DFT results

| Compound | Space group | Theory | Cell volume per atom [Å³ per atom] |
|---|---|---|---|
| ordered Cd0.5Zn0.5Te | No. 156 | PBE | 32.9 |